crystal	symmetry	functional	formation energy [eV/atom]
Cs2ZrO3	Cmcm	r2SCAN+rVV10	-2.73